{"formula": "ordered Mg2Ta0.5Nb0.5N3", "sg": "C2, no. 5", "xc": "r²SCAN", "mean distance from Ta to its 6 nearest neighbours [Å]": 2.104, "mean distance from Nb to its 6 nearest neighbours [Å]": 2.112}
{"formula": "wolframite-type TaInO4", "xc": "r²SCAN", "mean distance from Ta to its 6 nearest neighbours [Å]": 2.002}
{"formula": "ordered KTa0.5Nb0.5O3", "sg": "Imm2, no. 44", "xc": "r²SCAN", "mean distance from Ta to its 6 nearest neighbours [Å]": 2.004}
{"formula": "NbTa5As2P4", "sg": "P1, no. 1", "xc": "r²SCAN", "mean distance from Ta to its 6 nearest neighbours [Å]": 2.561}
{"formula": "TaLuSe4", "sg": "P2/c, no. 13", "xc": "HSE06", "mean distance from Ta to its 6 nearest neighbours [Å]": 2.567}
{"formula": "TaMg2N3", "sg": "C2/m, no. 12", "xc": "r²SCAN", "mean distance from Ta to its 6 nearest neighbours [Å]": 2.105}
{"formula": "TaGaBaO5", "sg": "C2/c, no. 15", "xc": "r²SCAN", "mean distance from Ta to its 6 nearest neighbours [Å]": 1.990}
{"formula": "B-Ta2O5", "xc": "HSE06", "mean distance from Ta to its 6 nearest neighbours [Å]": 1.998}